Calculated properties

Pb3Zn3Te5Se (Cm); rVV10; mass density: 6.165 g/cm3; average nearest-neighbour interatomic distance: 2.755 angstrom; length of lattice vector a: 7.502 angstrom; unit-cell parameter b: 12.99 angstrom; c-axis lattice parameter: 8.839 angstrom; angle between the a and c axes of the conventional cell: 106.3 degrees
CdAgCl3 (P-31m); DFT (r2SCAN); mass density: 4.355 g/cm3; average nearest-neighbour interatomic distance: 2.532 angstrom; length of lattice vector a: 6.875 angstrom; c-axis lattice parameter: 6.086 angstrom; average Cd-site bond length (6 nearest neighbors): 2.646 angstrom
CsAgPbF6 (P312); DFT (r2SCAN); mass density: 4.602 g/cm3; average nearest-neighbour interatomic distance: 2.227 angstrom; length of lattice vector a: 6.153 angstrom; c-axis lattice parameter: 6.184 angstrom; average Ag-site bond length (6 nearest neighbors): 2.460 angstrom
InGa4As4P (Imm2); DFT (r2SCAN); mass density: 5.164 g/cm3; average nearest-neighbour interatomic distance: 2.454 angstrom; length of lattice vector a: 4.033 angstrom; unit-cell parameter b: 4.033 angstrom; c-axis lattice parameter: 28.64 angstrom; average P-site bond length (4 nearest neighbors): 2.406 angstrom
Ta4ZrTi3Si4 (C2/m); DFT (r2SCAN); mass density: 9.233 g/cm3; average nearest-neighbour interatomic distance: 2.611 angstrom; length of lattice vector a: 5.165 angstrom; unit-cell parameter b: 14.45 angstrom; c-axis lattice parameter: 5.164 angstrom; angle between the a and c axes of the conventional cell: 91.52 degrees
MgZn3Si4O12 (C2); DFT (r2SCAN); mass density: 3.130 g/cm3; average nearest-neighbour interatomic distance: 1.682 angstrom; length of lattice vector a: 10.87 angstrom; unit-cell parameter b: 10.86 angstrom; c-axis lattice parameter: 5.457 angstrom; angle between the a and c axes of the conventional cell: 120.1 degrees
LiTiZnGa (Pmmm); DFT (r2SCAN); mass density: 5.241 g/cm3; average nearest-neighbour interatomic distance: 2.674 angstrom; length of lattice vector a: 3.078 angstrom; unit-cell parameter b: 4.375 angstrom; c-axis lattice parameter: 4.469 angstrom; average Li-site bond length (12 nearest neighbors): 2.830 angstrom
Cd2LaS3 (P-3m1); DFT (r2SCAN); mass density: 5.671 g/cm3; average nearest-neighbour interatomic distance: 2.791 angstrom; length of lattice vector a: 3.946 angstrom; c-axis lattice parameter: 9.988 angstrom; average Cd-site bond length (6 nearest neighbors): 2.767 angstrom
ZnCdSe2 (P3m1), superlattice, 2/2 stacking; DFT (r2SCAN); mass density: 5.419 g/cm3; average nearest-neighbour interatomic distance: 2.522 angstrom; length of lattice vector a: 4.153 angstrom; c-axis lattice parameter: 13.78 angstrom; mean separation ⟨d⟩ between cadmium and its 4 closest neighbors: 2.621 angstrom; mean separation ⟨d⟩ between zinc and its 4 closest neighbors: 2.498 angstrom
ZrHf3CN3 (Amm2); DFT (r2SCAN); mass density: 11.83 g/cm3; average nearest-neighbour interatomic distance: 2.265 angstrom; length of lattice vector a: 3.233 angstrom; unit-cell parameter b: 9.138 angstrom; c-axis lattice parameter: 6.470 angstrom; average Hf-site bond length (6 nearest neighbors): 2.279 angstrom
KSc2NbO6 (C2/m); hybrid DFT (HSE06); mass density: 4.197 g/cm3; average nearest-neighbour interatomic distance: 2.028 angstrom; length of lattice vector a: 12.16 angstrom; unit-cell parameter b: 5.357 angstrom; c-axis lattice parameter: 8.099 angstrom; angle between the a and c axes of the conventional cell: 107.6 degrees
Ga4AlBAs6 (P3m1); DFT (r2SCAN); mass density: 4.980 g/cm3; average nearest-neighbour interatomic distance: 2.354 angstrom; length of lattice vector a: 3.916 angstrom; c-axis lattice parameter: 19.24 angstrom; d_avg (As site to first-shell neighbours): 2.399 angstrom